Formula & Symmetry & Theory & Calculated bandgap [eV] \\
\hline
RbScGeBr$_3$Cl$_3$ & P1, no. 1 & HSE12 & 4.5 \\
BaAu$_2$In & R-3m, no. 166 & HSEsol+SOC & 0.0 \\
Pb$_7$Se$_6$Te & R3m, no. 160 & r2SCAN meta-GGA & 0.9 \\
PbCd3SSe3 & Pmm2 & DFT-LDA & 0.8 \\
Li$_2$CaSi & F-43m, no. 216 & WC & 0.3 \\
Cd2Zn4Se4STe & P1 & B1WC & 2.0 \\
PdPtAg$_2$ & F222, no. 22 & PBEsol+DMFT & 0.0 \\
Sr$_4$P$_2$ClBr & P2/m, no. 10 & DSH & 2.9 \\